crystal; symmetry; case; theory; remark; result
SrCaSn; Pnma; interstitial H; HSE; further charges may be stable; "transition level above valence band (+1/-1) 0.09 eV; transition level below conduction band (+1/-1) 0.58 eV"
BaCu2S2; I4/mmm; -; HSE06 + SOC; -; "undoped conductivity over relaxation time (a, 900 K) 0.0024 ×10¹⁸ per Ω m s; undoped conductivity over relaxation time (c, 900 K) 0.00035 ×10¹⁸ per Ω m s"